First-principles data

r2SCAN+rVV10, harmonic predicts that Y5AuTe4 (I4/m) (element: Au) has an RMS displacement of Au along one axis at 298 K (r2SCAN) of 0.091 angstrom.